We ran r2SCAN with HSE06 band edges on K vacancy in K2ZrSi3O9 in P63/m (remark: further charges may be stable) and found that its zero-phonon line for electron capture in charge state 0 is 5.16 eV, its reorganization energy for electron capture by the q = 0 defect is 1.54 eV, its avg. phonon energy (e⁻ capture at q = 0) is 72 meV, its Huang–Rhys factor (lower bound) for electron capture in the 0 charge state is 21.3, its classical activation energy for non-radiative electron capture by a centre of charge 0 is 2.12 eV and its free-to-bound emission peak (radiative electron capture, initial q = 0) is 3.62 eV.
We ran r2SCAN+rVV10 with HSE06 band edges on interstitial Se in olivine-type Ca₂SiSe₄ and found that its unpaired electron count at charge +2 is 0.00, its unpaired electron count at charge +1 is 1, its unpaired electron count at charge 0 is 0.00 and its unpaired electron count at charge -2 is 0.00.
When a Ca-on-Sn antisite defect in perovskite SnCaO₃ is calculated with r2SCAN with HSE06 band edges (remark: further charges may be stable), the (2-/-) CTL above the VBM is 1.72 eV and the (2-/-) CTL below the CBM is 2.46 eV.
When a Sc–Al defect pair (Sc_Si–Al_Si) in 4H-SiC is calculated with HSE, the total magnetisation (charge state -1) is 1 μB and the total magnetisation (charge state -2) is 0 μB.
When the (011) IrBi₃O₇ surface in Cmcm, #63 (outermost layer O, subsurface 2 O) is calculated with r²SCAN, the work function φ is 4.90 eV.
When the (010) RbOH surface in Cmc2₁, #36 (outermost layer H, subsurface O, from the bulk band edges) is calculated with HSE, the VBM depth below vacuum is 4.67 eV.
When ThIBr3 in C2/m is calculated with r2SCAN+rVV10, the monolayer ionization energy is 7.25 eV, the χ (monolayer) is 3.91 eV, the overall nucleus-to-nucleus thickness of the 2D sheet is 5.26 Å, the stacking period per layer in the parent crystal is 7.38 Å and the shortest interlayer contact distance d_min is 3.90 Å.
We ran r²SCAN on a dilute Sb impurity in CuPdZrSi₂ in I4̄m2, #119 (remark: it replaces Si; with a chemical potential of -0.35 eV for the replaced atom) and found that its ΔH_sol (elemental solute reference) is 1.28 eV.
We ran r²SCAN on the (001) surface of NbSn2 in Fddd (ending in half a plane of Sn over Sn) and found that its mean tensile surface stress (τ_11 + τ_22)/2 is 2.3 N/m.
We ran r2SCAN+rVV10 on AlZnBa₂ in R3m, #160 and found that its exfoliation energy (E_exf) is 33.4 meV Å⁻², its E_exf is 151 meV/atom, its monolayer density of states at the Fermi level is 0.83 per eV per atom, its monolayer work function is 2.42 eV and its net magnetic moment of the monolayer is 0.58 μB per formula unit.
When GeVO₂ in R3̄m, #166 is calculated with r²SCAN, the V/N is 11.9 Å3/atom.
We ran HSE on H in an interstitial position in GaZn₃AgS₅ in P1, #1 and found that its (-/+) CTL above the VBM is 1.89 eV and its (-/+) CTL below the CBM is 0.97 eV.
When the (211) SrTe₃O₈ surface in P4₂/m, #84 (outermost layer a half-occupied layer of O, subsurface Te (out of TeO), O (out of TeO), a half-occupied layer of O and SrO, from the bulk band edges) is calculated with r²SCAN, the VBM depth below vacuum is 6.06 eV.
We ran HSE on Si on Ge's site in diamond-cubic Ge in Fd-3m (remark: shallow levels aren't counted) and found that its q (only stable state) is 0 e.
When the (101̄0) Pd₂YLaAs₂ surface in P3̄m1, #164 (outermost layer PdAs, subsurface LaY) is calculated with r²SCAN, the γ_surf is 1.25 J m-2.
When Ag2HgSnTe2S2 in C2 is calculated with r2SCAN+rVV10 with HSE06 band edges, the p-type limit of E_F − E_V is 0.18 eV and the E_C − E_F at the n-type dopability limit is -0.09 eV.